First-principles data

Compound, System, Theory, Remark, Result
gas-phase ion-pair formation e⁻ + AsCl2(NHtBu) → AsCl2⁻ + NHtBu⁺ (rearranged) + e⁻, -, B2GP-PLYP-D3(BJ)//ωB97X-D3(BJ), not checked against measurements; a ground state's spin is unsure, thermochemical threshold at 0 K 6.07 eV
isolated slab with 5 metal-atom layers built from bulk P42/nmc ZrO₂ in the (101) orientation, "hkl for a 3.6 × 3.6 × 5.2 Å cell, ε_biax = +1.5%, bare", one-shot HSE06 on r²SCAN+rVV10 orbitals and geometries, not checked against measurements, ΔE_bulk of the parent crystal at the same strain vs. the strain-free m-phase (P21/c) 108.2 meV per cation